DFT results

* (101) surface of α-cristobalite SiO2 with 4.9 NH2 groups per nm², band of the N-H stretch of weakly hydrogen-bonded NH2 bonded to Hf and Si (one mode per cell) at the reacting site after the step N-H* + HfCl4 → N-HfCl3* + HCl, lateral cell size 1.6 nm²: rev-vdW-DF2 (remark: one of several forms of this termination; the product may have lower forms) d_avg of the bonds involved in the stretching mode 1.034 Å